Calculated properties

Ag$_2$Li in P$\bar{6}$2m, hexagonal / DFT (PBE) / cell volume per atom: 17 Å3/atom
AlSc$_5$N$_6$ in C2/m, monoclinic / DFT (PBE) / cell volume per atom: 11 Å3/atom
MoW in Cmmm, orthorhombic, +1.6% uniaxial deformation along [001] / EAM (force field) / cell volume per atom: 16 Å3/atom
Al$_2$YLaO$_6$ in P4/mmm, tetragonal / DFT (PBE) / cell volume per atom: 11 Å3/atom